Computed values

According to RPBE//rev-vdW-DF2, CH3C(C)CH adsorbed on Ru(10-15) (remark: the same calculation in rev-vdW-DF2 missed its lab check) has a formation energy (against CH4(g) and H2(g)) of 3.89 eV.
According to DFT-r2SCAN, a peroxide-type STH defect (q = +2) in a-InGaZnO4 (low density, 4.75 g cm⁻³) (on atoms within a few Å of an O site at the VBM, initially bonded to Zn (1.91 Å), Zn (1.98 Å) and In (2.06 Å), EF at the CBM, relative to the defect-free film) (remark: a learned potential made the glass; not checked against measurements, and a related check on crystals missed; one site in one model; the holes would rather be in the valence band) has a formation energy (charge +2) of 3.62 eV.
According to optB88-vdW//rev-vdW-DF2, the SiHOH/Mo(321) adsorption system (remark: the same calculation in rev-vdW-DF2 missed its lab check; some starts fell apart, so it may be short-lived) has a formation energy (against H2O(g), SiH4(g) and H2(g)) of -2.78 eV.